First-principles data

Within derived from HSE06, and from a hydrogen-like model (on r2SCAN's band mass), and from the study of a defect (r2SCAN, against HSE06's band edges), tellurium-site arsenic in SnGe₄Te₄Se in R3m is found to have a formation energy of the ionized As dopant with the Fermi level at the valence band maximum of 0.56 eV.
Within r2SCAN, Y3ThO6 in P21/m is found to have a magnetization M of 0.0 μB/atom.
As on Si's site in wadsleyite (Mg2SiO4) in Imma was studied in the study of a defect (r2SCAN, against HSE06's band edges), where its energy of formation of the defect with the Fermi energy at the gap centre, in the growth limit that favours it equals 1.23 eV.
Within r2SCAN, scandium hafnium nitride (ScHf₅N₃) in C2/m is found to have a magnetization M of 0.0 μB/atom.
Within r2SCAN+rVV10, a (10-10)-oriented surface of erbium copper tin sulfide (Er₃CuSnS₇) in P6₃ (atoms: as cut) (remark: 4f levels left out) is found to have an ionisation potential from a semi-local functional of 5.65 eV and a semi-local DFT electron affinity (EA) of 3.85 eV.
Within r2SCAN, a (201)-oriented surface of RhPSe in P2₁3 is found to have an E_surf of 1.5 J/m2.
Ti₄C₂O in C2/m was studied in r2SCAN, where its shear modulus equals 120 GPa and its E equals 299 GPa.
Within PBEsol, interstitial C in Hf2ZrNi4Si4 in Immm is found to have a single-atom carbon binding energy in the host of -2.13 eV, a V(host + one C atom) − V(host) of 7.9 Å³ and a Δμ_tot of the cell upon incorporation of a single C atom of 0.00 Bohr magnetons.